First-principles data

r²SCAN with HSE06 band edges run on YAG (Y3Al5O12) (space group Ia-3d), interstitial C (remark: a lower state may be missing; a charge may not be stable; the host's gap may be too narrow) finished: transition level above valence band (+1/0) = 3.95 eV, transition level below conduction band (+1/0) = 2.31 eV, transition level above valence band (0/-1) = 4.18 eV, transition level below conduction band (0/-1) = 2.08 eV
DD-RSH-CAM run on quartz (silicon(IV) oxide) (space group P3221, no. 154), Bi dopant on a Si site (BiSi) (remark: spin-orbit coupling matters here, and is left out; the host's gap may be too wide; this method missed its lab check) finished: transition level above valence band (+1/0) = 4.40 eV, transition level below conduction band (+1/0) = 6.52 eV, transition level above valence band (0/-1) = 5.12 eV, transition level below conduction band (0/-1) = 5.80 eV, transition level above valence band (-1/-3) = 9.93 eV, transition level below conduction band (-1/-3) = 1.00 eV
hybrid DFT (HSE06) run on ferroelectric lithium metatantalate, Na dopant on a Li site (NaLi) (remark: the carriers may be the host's own; a charge may not be stable; the host's gap is unsure) finished: transition level above valence band (+4/+3) = 0.61 eV, transition level below conduction band (+4/+3) = 4.88 eV
HSE06 + a hydrogenic model with r²SCAN's band mass run on wurtzite cadmium(II) selenide (space group P63mc, no. 186), Ga dopant on a Cd site (GaCd) (remark: spin-orbit coupling matters here, and is left out; this method missed its lab check) finished: transition level above valence band (+1/0) = 1.57 eV, transition level below conduction band (+1/0) = 0.02 eV
r²SCAN+rVV10 with HSE06 band edges run on 2H-molybdenum(IV) selenide, Ge dopant on a Mo site (GeMo) (remark: a charge may not be stable) finished: transition level above valence band (+1/0) = 0.03 eV, transition level below conduction band (+1/0) = 1.37 eV
DD-RSH-CAM run on cubic Y2O3 (space group Ia-3), Sn on Y's site, on the 8a site with 6 O neighbours at a mean 2.28 Å (remark: a charge may not be stable; the carriers may be the host's own; the host's gap may be too wide; this method missed its lab check) finished: transition level above valence band (-1/-2) = 6.33 eV, transition level below conduction band (-1/-2) = 0.75 eV, transition level above valence band (-2/-3) = 6.42 eV, transition level below conduction band (-2/-3) = 0.66 eV
r²SCAN+rVV10+SOC run on Na-for-In substitution in a freestanding monolayer of InSe (remark: the same atoms are lower as another defect; one charge is never the lowest in HSE06 (negative U); such values missed their lab check) finished: transition level above valence band (+2/+1) = -0.15 eV, transition level below conduction band (+2/+1) = 2.20 eV, transition level relative to the vacuum level (+2/+1) = -6.39 eV, transition level above valence band (+1/0) = -0.31 eV, transition level below conduction band (+1/0) = 2.35 eV, transition level relative to the vacuum level (+1/0) = -6.55 eV
dielectric-dependent range-separated hybrid r²SCAN run on potassium adatom on free-standing single-layer 1T-PtS2 (remark: the defect holds the carrier little better than the perfect sheet does; such values missed their lab check) finished: transition level above valence band (0/-1) = 3.00 eV, transition level below conduction band (0/-1) = 0.16 eV, transition level relative to the vacuum level (0/-1) = -4.27 eV